First-principles data

RaMn2As2 (radium manganese arsenide) [I4/mmm], (103) facet, no spin by r2SCAN → surface energy 0.63 J/m²
Ti2Sn intermetallic [P-62m], (30-32) facet by r2SCAN → surface energy 1.41 J/m²
GeVO(PO4) [P-1], (001) facet by r2SCAN → surface energy 0.62 J/m²
(114) scheelite erbium orthovanadate surface by r2SCAN+rVV10 → surface energy 1.27 J/m²
Ca4Mn2O7 (calcium manganese oxide) [Cmce], (001) facet by r2SCAN → surface energy 0.80 J/m²
iron(II) oxide (FeO) [C2/c], (10-1) facet by r2SCAN+U → surface energy 0.75 J/m²
(10-10) D019 Mn3Ge surface by r2SCAN → surface energy 1.14 J/m²
Cu19Ge (copper germanide) [P4/mmm], (115) facet by r2SCAN → surface energy 1.45 J/m²